Simulation summary

Q: What does r2SCAN-D4//ωB97X-D3(BJ) give for gaseous ClO2F (name: fluorodioxochlorine) (remark: not checked against measurements)?
A: The IP_vert is 12.64 eV, the AIE (cation is a loosely bound fragment complex) is 12.64 eV, the E(neutral) − E(anion) with both at the neutral equilibrium geometry is 0.12 eV, the adiabatic EA (large bond elongation in the anion) is 2.37 eV and the VDE (pronounced bond lengthening in the anion) is 3.60 eV.

Task: estimate the ωB97M-V//ωB97X-D3(BJ) result for gaseous RuH(PF3) (name: hydrido(trifluorophosphine)ruthenium) (remark: not checked against measurements).
Answer: IP_vert 8.11 eV, first adiabatic ionization energy 7.76 eV, AEA 1.32 eV and vertical detachment energy of the anion 2.40 eV

Q: What does PBE0-D3(BJ)//ωB97X-D3(BJ) give for gaseous Si(SiMe3)F3 (name: trifluoro(trimethylsilyl)silane)?
A: The IP_vert is 10.29 eV and the first adiabatic ionization energy is 9.25 eV.

Task: estimate the B2GP-PLYP-D3(BJ)//ωB97X-D3(BJ) result for gaseous SiCl2 (name: silicon dichloride).
Answer: IP_vert 9.98 eV, first adiabatic ionization energy 9.50 eV and AEA 1.17 eV

Task: estimate the PBE0-D3(BJ)//ωB97X-D3(BJ) result for gaseous SbMe2(NCO) (name: (isocyanato)dimethylantimony) (remark: not checked against measurements).
Answer: IP_vert 8.85 eV, first adiabatic ionization energy 8.45 eV, AEA 0.52 eV and vertical detachment energy of the anion 2.03 eV

Q: What does CCSD(T)//ωB97X-D3(BJ) give for gaseous BF2Cl (name: chlorodifluoroborane)?
A: The IP_vert is 12.95 eV and the first adiabatic ionization energy is 12.50 eV.

Task: estimate the r2SCAN-D4//ωB97X-D3(BJ) result for gaseous SbCl2(NMe2) (name: dichloro(dimethylamido)antimony) (remark: not checked against measurements).
Answer: IP_vert 8.55 eV, first adiabatic ionization energy 7.89 eV, AEA 1.52 eV and vertical detachment energy of the anion 2.80 eV

Task: estimate the r2SCAN-D4//ωB97X-D3(BJ) result for gaseous CH2FO (name: fluoromethoxy radical) (remark: not checked against measurements).
Answer: IP_vert 12.00 eV, adiabatic ionisation potential (AIP) for forming the rearranged cation 7.40 eV, E(neutral) − E(anion) with both at the neutral equilibrium geometry 1.94 eV and vertical detachment energy of the anion 2.75 eV

Q: What does B2GP-PLYP-D3(BJ)//ωB97X-D3(BJ) give for gaseous MoMe2 (name: dimethylmolybdenum) (remark: not checked against measurements)?
A: The IP_vert is 7.46 eV, the first adiabatic ionization energy is 7.38 eV and the E(neutral) − E(anion) with both at the neutral equilibrium geometry is 0.28 eV.

Task: estimate the r2SCAN-D4//ωB97X-D3(BJ) result for gaseous BiS (name: bismuth monosulfide) (remark: not checked against measurements).
Answer: IP_vert 7.84 eV, first adiabatic ionization energy 7.89 eV, E(neutral) − E(anion) with both at the neutral equilibrium geometry 1.49 eV, AEA 1.68 eV and vertical detachment energy of the anion 1.65 eV

Q: What does r2SCAN-D4//ωB97X-D3(BJ) give for gaseous Sc(OH)3 (name: trihydroxoscandium) (remark: not checked against measurements)?
A: The IP_vert is 9.85 eV, the first adiabatic ionization energy is 9.66 eV, the AEA is 0.35 eV and the vertical detachment energy of the anion is 0.58 eV.

Task: estimate the r2SCAN-D4//ωB97X-D3(BJ) result for gaseous SnH2(NMe3) (name: dihydrido(trimethylamine)tin) (remark: not checked against measurements).
Answer: IP_vert 7.35 eV, first adiabatic ionization energy 6.92 eV, EA (adiabatic, anion made up of loosely associated fragments) 0.44 eV and vertical detachment energy of the anion (weakly bound fragments) 1.50 eV